formula & symmetry & method & remark & onset of direct absorption at 1 per μm [eV] & computed onset above band gap [eV] & onset of direct absorption at 10 per μm [eV] & direct absorption at 589 nm [per μm] & efficiency of an ideal solar cell 0.5 μm thick by direct absorption [%] \\
\hline
Cs$_{2}$F$_{6}$RbSm & P2$_{1}$/c, monoclinic & r²SCAN shifted to the HSE06 gap & 4f levels left out & 8.48 & 0.08 & 9.55 & 0.00 & 0.0 \\